Simulation summary

When a neutral Sc vacancy (14-fold site) in Sc3Pt4In (R-3m) (32-atom cell, from the pure elements) is calculated with PET-MAD-S 1.6 (machine-learned potential), the formation enthalpy is 3.23 eV.
When La3YRu4Pb4Si4 (Cm) is calculated with PET-OMat-S (machine-learned potential), the transverse sound velocity v_t of the polycrystalline aggregate is 1.859 km/s and the Debye temperature from elastic constants is 220.7 K.
We ran DFT-PBEsol on O substituting for Cl in Fr2ScAgCl6 (I4/mmm) (1 in 18) and found that its ΔE_sub is 1.60 eV.
We ran PET-OMat-S (machine-learned potential) on CuAlSTe (Cc) and found that its volume per atom is 22.9 A^3/atom.